ZrCu₄Ag in F-43m, No. 216
functional: r²SCAN
remark: metallic, and in good metals electrons carry most of the heat
electronic part of the thermal conductivity at 300 K derived from the electrical resistivity via the W–F law: 24 W m⁻¹ K⁻¹
bulk/shear modulus ratio: 2.19
speed of longitudinal sound waves: 5.20 km/s
transverse speed of sound: 2.77 km/s
average speed of sound: 3.09 km/s
Θ_D: 383 K
minimum lattice contribution to the thermal conductivity: 1.0 W m⁻¹ K⁻¹

Zr₁₀Ge₇ in P-31m, No. 162
functional: r²SCAN
remark: metallic, and in good metals electrons carry most of the heat
electronic part of the thermal conductivity at 300 K derived from the electrical resistivity via the W–F law: 11 W m⁻¹ K⁻¹
bulk/shear modulus ratio: 1.68
speed of longitudinal sound waves: 5.73 km/s
transverse speed of sound: 3.31 km/s
average speed of sound: 3.67 km/s
Θ_D: 406 K
minimum lattice contribution to the thermal conductivity: 0.95 W m⁻¹ K⁻¹

Ag₂AuSn in I-4m2, No. 119
functional: r²SCAN
remark: metallic, and in good metals electrons carry most of the heat
electronic part of the thermal conductivity at 300 K derived from the electrical resistivity via the W–F law: 63 W m⁻¹ K⁻¹
bulk/shear modulus ratio: 4.86
speed of longitudinal sound waves: 3.21 km/s
transverse speed of sound: 1.29 km/s
average speed of sound: 1.46 km/s
Θ_D: 163 K
minimum lattice contribution to the thermal conductivity: 0.45 W m⁻¹ K⁻¹

SrPt₃Zn₂ in P6/mmm, No. 191
functional: r²SCAN
remark: metallic, and in good metals electrons carry most of the heat
electronic part of the thermal conductivity at 300 K derived from the electrical resistivity via the W–F law: 73 W m⁻¹ K⁻¹
bulk/shear modulus ratio: 2.08
speed of longitudinal sound waves: 4.25 km/s
transverse speed of sound: 2.30 km/s
average speed of sound: 2.56 km/s
Θ_D: 291 K
minimum lattice contribution to the thermal conductivity: 0.71 W m⁻¹ K⁻¹